Calculated properties

Calculations on Bi2Te3 (R-3m) with GW (G0W0@PBE) yield a computed lowest direct band-gap energy E_dir of 0.457 eV. In experiments on it, the smallest direct gap is 0.18 eV. Calculations on orthorhombic Pb2ZrSnO6 (No. 25) (+0.5% biaxial strain in the (001) plane) with HSE06@PBE yield a computed lowest direct band-gap energy E_dir of 3.456 eV. With DFT (r2SCAN), we obtain for tetragonal ordered CdSe0.5Te0.5 (No. 115) a computed lowest direct band-gap energy E_dir of 0.925 eV. With hybrid DFT (HSE06), we obtain for double perovskite Ba2YBiO6 (at 2.5 GPa) a computed lowest direct band-gap energy E_dir of 4.062 eV.